Calculated properties

Calculations on a C atom (bonded to 3 H and Si; one of 3 alike) of intact adsorbed SiMe3(NMe2) on clean Ru(0001) (adsorption density 0.99 nm⁻²) with r2SCAN on r2SCAN+rVV10 geometries (remark: the hole is probably overscreened in this small cell; a charge-transfer final state, so the main line may lie higher) yield a net Bader charge of the core-ionized carbon atom, core-hole charge included of -1.41 e and a Bader electrons gained by the adsorbate upon core-hole creation (overestimates the charge transfer) of 0.57.